Computed values

* Hf1 In4 Ta1 (P4/mmm), +2% (001) biaxial strain: HSE06 hybrid DFT calculated band-gap energy 0.00 eV
* Pt2 Rh1 Zn3 Zr3 (P6̄2m): HISS calculated band-gap energy 0.00 eV